Simulation summary

crystal  space group  system  method  result
beta-tin monosulfide  -  -1% biaxial strain parallel to (010)  DFT (PBEsol)  total energy per atom referenced to zero strain 2.082 meV per atom; mean in-plane stress (negative in compression) -1.366 GPa
SrCuMnGe2  I-4m2  +2% axial strain in the [001] direction  DFT (PBEsol)  total energy per atom referenced to zero strain 1.690 meV per atom; uniaxial stress (+ tensile, − compressive) 1.599 GPa
ZrNbPt2Pd4  P4/mmm  -  hybrid DFT (HSE06)  average DOS within approximately ±0.2 eV of the Fermi level 0.406 states/eV per atom
Hf2ReS3Se3  Cm  +1% biaxial strain in the (001) plane  rVV10  cell volume per atom 22.7 Å3/atom